DFT results

We ran vdW-DF2 on SiH₂Cl₂ adsorbate on the clean (0001) surface of rhenium (coverage 0.95 per nm², reacted: split into SiH2Cl (on Re) and Cl (on Re), 1 Si-Cl bond opened) (remark: the same calculation in r2SCAN+rVV10 missed its lab check; other products may be lower) and found that its ΔE_ads, reactive, from the gas phase (exothermic < 0) is -1.37 eV. We ran ωB97M-V//r2SCAN+rVV10 on GaMe3 adsorbed on β-Si3N4(0001) with 6.0 Cl and 6.0 NH per nm² (coverage 0.67 per nm², reacted: split into GaC2H6Cl (with Cl from the surface, unbound) and CH3 (on Si), 1 Ga-C bond opened) (remark: not checked against measurements; other products may be lower) and found that its ΔE_ads, reactive, from the gas phase (exothermic < 0) is -1.03 eV. We ran r2SCAN+rVV10 on SiMe4 adsorbed on fluorinated bixbyite In2O3(111), with 3.4 bridging F per nm² (coverage 0.56 per nm², reacted: split into SiC3H9 (on O) and CH3 (on O), 1 Si-C bond opened) (remark: not checked against measurements; electrons probably enter the slab's conduction band, so it's sensitive to the cell and method; other products may be lower) and found that its ΔE_ads, reactive, from the gas phase (exothermic < 0) is -0.16 eV. We ran rev-vdW-DF2//r2SCAN+rVV10 on B2H6 adsorbed on fluorinated bixbyite Y2O3(111), with 3.1 bridging F per nm² (coverage 0.52 per nm², reacted: 1 of its B on 1 O and 1 Y, 1 of its B on 1 Y, 2 of its H on 1 Y, rearranged, and in the adsorbate 1 B-H bond opened) (remark: not checked against measurements; other products may be lower) and found that its ΔE_ads, reactive, from the gas phase (exothermic < 0) is -1.72 eV. When InMe3 adsorbed on bare tetragonal SrTiO3(001), TiO2-ended (coverage 0.83 per nm², reacted: split into InCH3 (on O) and 2 × CH3 (on Ti), 2 In-C bonds opened) is calculated with HSE06-D3//r2SCAN+rVV10 (remark: not checked against measurements; the real surface's reconstruction is left out), the ΔE_ads, reactive, from the gas phase (exothermic < 0) is -2.05 eV. When WF6 adsorbed on GaAs(110), with one OH on each top Ga and one H on each top As (coverage 0.74 per nm², reacted: WOF6 (with O from the surface, on Ga)) is calculated with ωB97M-V//r2SCAN+rVV10 (remark: not checked against measurements; the surface is metastable, as it has a lower form; other products may be lower), the ΔE_ads, reactive, from the gas phase (exothermic < 0) is -1.55 eV. When ZrCp(NMe2)3 adsorbed on hydroxylated monoclinic HfO2(001), with 7.6 bridging OH per nm² (coverage 0.95 per nm², reacted: ZrC11H24N3 (with H from the surface, on Hf and O), 3 Zr-C bonds opened) is calculated with RPBE-D3//r2SCAN+rVV10 (remark: not checked against measurements; other products may be lower), the ΔE_ads, reactive, from the gas phase (exothermic < 0) is -1.54 eV. When ethanol adsorbed on the bare IrO₂(110) surface (coverage 0.83 per nm², reacted: split into C2H5O (on Ir) and H (on O), 1 O-H bond opened) is calculated with rev-vdW-DF2 (remark: the same calculation in r2SCAN+rVV10 missed its lab check; the thin slab distorts; other products may be lower), the ΔE_ads, reactive, from the gas phase (exothermic < 0) is -2.64 eV.